DFT-r2SCAN gives Si at the [1-100](11-24) STGB in hcp Ru (tilt axis [1-100], boundary plane (11-24)) (one solute per 0.65 nm² of boundary area) (remark: not checked against measurements; the host has moments that may be an artifact) an energy change on moving the solute from a substitutional site in bulk Ru to its most stable site on either fracture surface of -1.95 eV.